According to hybrid DFT (HSE06), chromium replacing silicon in alpha-quartz silicon dioxide (charge -1, spin 3/2, about C2 symmetry, nucleus: O with 2 Si at 1.61 to 1.62 Å, 3.76 Å from the atom with the most spin, mean of 2 alike) has a principal component of A(¹⁷O) with the smallest absolute value of -0.15 MHz, a ¹⁷O principal hyperfine coupling constant (middle by magnitude) of -0.17 MHz, a largest-magnitude principal value of the ¹⁷O hyperfine tensor of -0.75 MHz and a core contribution to the ¹⁷O Fermi contact term of 0.00 MHz.

According to hybrid DFT (HSE06), iron replacing hafnium in baddeleyite-type hafnia (charge +1, spin 5/2, about C1 symmetry, nucleus: O with 1 Fe at 2.21 Å and 2 Hf at 2.21 to 2.25 Å, 2.21 Å from the atom with the most spin) has a principal component of A(¹⁷O) with the smallest absolute value of 1.64 MHz, a ¹⁷O principal hyperfine coupling constant (middle by magnitude) of 9.89 MHz, a largest-magnitude principal value of the ¹⁷O hyperfine tensor of -67.1 MHz and a core contribution to the ¹⁷O Fermi contact term of 23.6 MHz.